formula  space group  case  expt.  functional  remark  result
CBr4N2S3  No. 33  at 3 GPa  -  r²SCAN+D4  -  electron effective mass m* 3.39 m_e
2H-GeC  -  -1.5% biaxial strain in the (0001) plane  -  GGA-PBEsol  without LO-TO splitting  top zone-centre optical mode 767 cm^-1
S  No. 136  at 4 GPa  S (S8 molecular solid, Fddd) at ambient pressure: density = 2.07 g/cm³ (298 K)  r²SCAN+D3(BJ)  -  cell parameter a 5.256 Å; lattice parameter c 2.897 Å; calculated density 2.661 g/cm³; mean distance to the closest neighbouring atom 1.872 Å; smallest separation between any sulfur atom and another atom 1.872 Å
MoW4Nb5  No. 123  -  -  SevenNet-l3i5 (machine-learned potential)  -  compression modulus 244 GPa
Pd4RuFe5  No. 65  -3% biaxial strain in the (100) plane  -  GGA-PBEsol  doubtful  energy difference ΔE with respect to the unstrained lattice 21.53 meV/atom
Be2GeSiAs4  No. 82  -  -  HSE  doubtful: it includes the strain energy of another functional's geometry  enthalpy of formation -0.29 eV/atom
Y4SeTe5  No. 12  -1.2% biaxial strain in the (010) plane  -  HSE  -  volume per atom 33.3 A^3/atom
CoMnSe2  No. 115  -  -  rVV10  doubtful  elastic stiffness coefficient c12 26.26 GPa; elastic stiffness coefficient c13 16.63 GPa; elastic stiffness coefficient c33 36.50 GPa; elastic stiffness coefficient c44 10.95 GPa; largest on-site spin moment 2.603 μ_B; polycrystalline Poisson's ratio ν (Hill average) 0.255
ScAl2N3  Amm2  -  -  r²SCAN  -  volume per atom 11.0 A^3/atom
AlRh3Gd2  No. 166  -  -  GGA-PBEsol  -  elastic stiffness coefficient c13 99.66 GPa; elastic stiffness coefficient c33 245.4 GPa; elastic stiffness coefficient c44 29.06 GPa; largest on-site spin moment 6.936 μ_B; polycrystalline Poisson's ratio ν (Hill average) 0.337; polycrystalline P-wave velocity 4.484 km s⁻¹
Mn2BaPSb  No. 107  on the lattice of BaMn2PAs  -  HSE  -  magnetic moment 0.92 μB per atom
Al4Cu5Pt  No. 156  -  -  HSE  -  volume per atom 13.9 A^3/atom
Re8Ge  No. 139  -  -  GGA-PBEsol  without LO-TO splitting  top zone-centre optical mode 208 cm^-1
YSi3  Pm-3m  -  -  GAM  -  volume per atom 14.7 A^3/atom
AlInS2  No. 8  -  -  LDA  doubtful: it includes the strain energy of another functional's geometry  enthalpy of formation -0.85 eV/atom
Fe2PtPdNi2  P4/mmm  -  -  PET-OMat-S (machine-learned potential)  -  elastic stiffness coefficient c44 102.5 GPa; polycrystalline Poisson's ratio ν (Hill average) 0.294; polycrystalline P-wave velocity 4.770 km s⁻¹; transverse wave speed c_T in a polycrystalline solid 2.576 km s⁻¹; Debye temperature derived from elastic moduli 365.6 K